At the DD-PBE0 on HSE06 geometries level, a pair made of antisite silicon on the nitrogen sublattice and a germanium substitutional on silicon in beta-N$_4$Si$_3$ (charge +2, spin 1/2, on the N site with 3 Si at a mean 1.74 Å, about Cs symmetry, nucleus: N with 3 Si at 1.73 to 1.74 Å, 3.32 Å from the atom with the most spin, mean of 2 alike) shows a ¹⁴N Fermi contact hyperfine constant of 12.9 MHz, a dipolar hyperfine coupling T of ¹⁴N (A∥ = A$_{iso}$ + 2T) of 1.75 MHz, an e²Qq/h (¹⁴N) of -2.34 MHz and a Voronoi spin population of the atom of 0.036 electrons. According to r2SCAN+rVV10, the reaction SiMe3(NHSiMe3) → SiMe3* + NHSiMe3* (dissociative adsorption) on bare monoclinic HfO2(-111) (1.31 nm² cell) has an outward dipole moment change of the cell, from the pre-step surface to the adsorbed products of 0.44 e Å. At the LAK on r2SCAN geometries level, a Ga atom (bonded to 4 O; to 5 O without the defect; 2.30 Å from the defect) at an O vacancy (charge +2; the missing O was bonded to 1 Ga and 3 Zn; nearest metals Zn at 2.1 Å, Ga at 2.3 Å, Zn at 2.5 Å, Zn at 2.7 Å and Zn at 2.9 Å) in amorphous oxide of Ga and Zn in the atomic ratio 1:2 (remark: such values missed their lab check; a learned potential made the glass; includes a lasting rearrangement of the glass) shows a ⁷¹Ga quadrupole coupling constant (C_Q) of 27.2 MHz. According to HSE06 + transition-state theory with r2SCAN prefactors, H at an interstitial site in amorphous In-Ga-Zn oxide (In:Ga:Zn = 1:2:1 at. ratio) (171-atom cell, configuration 5) (remark: a learned potential made the glass; the activation energy is too high, to judge by measurements; the highest saddle's energy is only estimated) has a base-10 logarithm of the defect diffusivity in cm²/s at 100 °C in the +1 charge state of -16.0, a base-10 logarithm of the defect diffusivity in cm²/s at 200 °C in the +1 charge state of -12.9, a base-10 logarithm of the defect diffusivity in cm²/s at 300 °C in the +1 charge state of -10.9 and a base-10 logarithm of the defect diffusivity in cm²/s at 400 °C in the +1 charge state of -9.5. At the RPBE on r2SCAN geometries level, W dissolved in Ni$_2$Si [Pnma] (rich limits from the elemental reference phases or the onset of spontaneous vacancy formation, neglecting secondary compound phases) (remark: the same calculation in r2SCAN missed its lab check) shows an activation energy for Ni-vacancy-mediated diffusion at equilibrium under Ni-rich conditions, referenced to the most stable site of 2.79 eV and an activation energy for Ni-vacancy-mediated diffusion at equilibrium under Si-rich conditions, referenced to the most stable site of 1.86 eV. According to LAK ΔSCF on r2SCAN geometries, an In atom (neighbours O at 2.07, 2.12, 2.14, 2.19 and 2.26 Å; nearest metal Ga at 2.95 Å; 2.86 Å from the defect) at interstitial H (charge +1; as a hydroxyl; nearest metals Ga at 2.5 Å, In at 2.9 Å, In at 2.9 Å, Ga at 3.0 Å and Ga at 3.2 Å) in amorphous oxide of In and Ga in the atomic ratio 1:2 (remark: not checked against measurements; a learned potential made the glass; the structure isn't a minimum in HSE06; without the cell's charged background, about 0.2 eV higher per unit of positive charge) has an In 3d core-level shift (CLS) from the mean In binding energy in the pristine film of 0.17 eV. At the r2SCAN+rVV10 level, diamond(100)-(2×1), with one H on each dimer atom, after replacing 1.0 H per nm² by Br (A = 1.01 nm² per surface cell) (remark: this method missed its lab check on level shifts) shows an E$_{vac}$(modified) − E$_{vac}$(unmodified), each relative to the potential deep in the slab of 0.47 eV. At the ωB97M-V//ωB97X-D3(BJ) level, the Rh(Me-amd)(CO)·CH$_4$ reactant complex preceding gas-phase oxidative addition to give RhH(Me-amd)(CH$_3$)(CO) (singlet; Me-amd: N,N'-dimethylacetamidinate) (remark: not checked against measurements) shows a H − H(separated reactants) at 298 K of -53.4 kJ mol⁻¹. According to r2SCAN, cleavage through a sheet of Se on N sites in the (10-10) plane of AlN [P63mc] (wurtzite structure, 1.62 Se per nm² or 1 per 4 primitive cells of the plane, neutral cell, cut between atomic planes 1.79 Å apart, with Al and N outermost on both sides, with Se on the relaxed surface after cleaving) has a Bader charge on Se of -1.51 e, a minimum Se-Al distance of 2.445 angstrom, a vertical position of Se with respect to the outermost host atom (positive outward) of 0.67 angstrom and a Se magnetic moment of 0.00 μB. According to rev-vdW-DF2, CH4 adsorbed on Si-terminated IrSi(011) (axes b < a < c) precovered with 8.9 CH3 per nm² (lateral cell area: 1.57 nm²) (remark: the layer rearranges into a lower form than its reference) has a q$_{ads}$ (Bader) of 0.00 e, a ΔWF on adsorption of -0.01 eV and a highest adsorbate normal-mode frequency (harmonic approximation) of 3060 1/cm. At the TASK on r2SCAN+rVV10 geometries level, an MFM capacitor at 0 V (ferroelectric: Pca21 ZrO$_2$ (111), both electrodes: Au (111)) (sharp-interface monodomain model, 6 cation planes, fcc Au strained to the film's in-plane cell, cubic fluorite reference for P) (remark: the same calculation in r2SCAN+rVV10 missed its lab check; the electrode is strained by up to 6.8%; an electrode reconstructed; includes any change in the interface's bonding) shows a Δφ$_{Bn}$ on switching P from pointing toward the electrode to pointing away from it of 0.40 eV. According to rev-vdW-DF2, the reaction Mo((CH3)3CN)2(N(CH3)2)2* → Mo(CH3C(CH2)(CH3)N)((CH3)3CN)(N(CH3)2)2* + H* on Si-terminated tetragonal MoSi2(112) precovered with 4.8 H per nm² (1.65 nm² cell) has a breaking C-H bond distance at the TS of 1.57 angstrom, a TS imaginary mode frequency with a frozen slab (absolute value) of 1327 1/cm, a net Bader charge of the adsorbate at the transition state of -1.16 e and a ΔE$_{ZPE}$‡ for the forward reaction of -0.20 eV.